Calculated properties

crystal, symmetry, functional, mean distance from the Na site to its 2 nearest neighbours [Å]
Na3LiAl4O8, C2, DFT (PBEsol), 2.244